Task: estimate the r²SCAN+rVV10 result for Y7NBr12 in R-3.
Answer: DOS(EF) 0.33 per eV per atom

Task: estimate the r²SCAN result for Pd3Pt in Cmmm.
Answer: DOS(EF) 1.46 per eV per atom

Q: What does r²SCAN give for Ir5Co2La12 in C2/m?
A: The DOS(EF) is 0.80 per eV per atom.

Q: What does r²SCAN give for Ga5Rh9Sr4 in R-3m?
A: The DOS(EF) is 0.50 per eV per atom.

Q: What does r²SCAN give for GaAu6Ge2 in C2/m?
A: The DOS(EF) is 0.37 per eV per atom.

Q: What does r²SCAN give for Cu2Y3 in P4/mbm?
A: The DOS(EF) is 0.96 per eV per atom.

Task: estimate the r²SCAN result for Pt3Rh3V2 in Pm.
Answer: DOS(EF) 0.83 per eV per atom

Task: estimate the r²SCAN result for IrMnMoGe in F-43m.
Answer: DOS(EF) 0.32 per eV per atom

Q: What does r²SCAN+rVV10 give for PaCr2Na3Te6 in C2/m?
A: The DOS(EF) is 0.30 per eV per atom.

Q: What does r²SCAN give for CuNiMg4 in P6222?
A: The DOS(EF) is 0.38 per eV per atom.

Task: estimate the r²SCAN result for Ga3AgPd in C2/m.
Answer: DOS(EF) 0.27 per eV per atom

Q: What does r²SCAN give for ScGa2Ge in P4/mmm?
A: The DOS(EF) is 0.36 per eV per atom.

Q: What does r²SCAN give for Mg3Au2Zn3 in Cmcm?
A: The DOS(EF) is 0.31 per eV per atom.

Task: estimate the r²SCAN result for RuIrGa2 in P4/mmm.
Answer: DOS(EF) 0.33 per eV per atom

Q: What does r²SCAN give for Cu2Rh2Ni7 in P-1?
A: The DOS(EF) is 0.96 per eV per atom.

Q: What does r²SCAN give for Bi2Au2Mg5 in Cmce?
A: The DOS(EF) is 0.32 per eV per atom.

Q: What does r²SCAN give for CuRh2Y2 in C2/c?
A: The DOS(EF) is 0.45 per eV per atom.

Task: estimate the r²SCAN result for Ag3MnCr8S16 in R3m.
Answer: DOS(EF) 0.34 per eV per atom

Q: What does r²SCAN give for YPdAu in I4mm?
A: The DOS(EF) is 0.47 per eV per atom.

Q: What does r²SCAN+U+rVV10 give for FeIBr5 in C2/c?
A: The DOS(EF) is 0.23 per eV per atom.

Task: estimate the r²SCAN result for NiMgLa2Ca in P4/mmm.
Answer: DOS(EF) 1.06 per eV per atom

Q: What does r²SCAN give for Ru10Nb5TiB4 in P4/m?
A: The DOS(EF) is 0.24 per eV per atom.

Q: What does r²SCAN give for Al3AgGd2 in R-3m?
A: The DOS(EF) is 0.49 per eV per atom.

Q: What does r²SCAN give for Fe4As3 in C2/m?
A: The DOS(EF) is 0.58 per eV per atom.